- hexagonal Be2Hf(11-20) surface [P6/mmm], 5.6 Å thick film: DFT (PBEsol) specific surface energy 2.70 J/m^2
- orthorhombic V3W2Mo3(100) surface [Immm], 7.7 Å thick film: AM05 theoretical energy band gap 0.00 eV
- Mo2S3Te [Pmc21], sheet, 3 layers: hybrid DFT (HSE06) (remark: doubtful) electron work function 6.38 eV
- tetragonal GaMoO4F [P4/nmm]: HSEsol theoretical Eg (direct) 4.516 eV
- orthorhombic silicon monoselenide [Cmc21]: r2SCAN+rVV10 atomic volume 24.4 Å³ per atom
- orthorhombic Y2ScNiCu2Al3 [Amm2], Cd at the Cu position (Cd(Cu)), on 1 of 8 sublattice sites: HISS density of electronic states g(E) within roughly 0.4 eV on either side of the Fermi level 0.495 states/eV per atom
- hexagonal Nb2FeGa3(10-10) surface [P63/mmc], 13.1 Å thick film: PET-OMat-S (machine-learned potential) specific surface energy 1.46 J/m^2
- tetragonal Ti3PtO [I4/mcm]: DFT (r2SCAN) ΔHf -1.64 eV atom⁻¹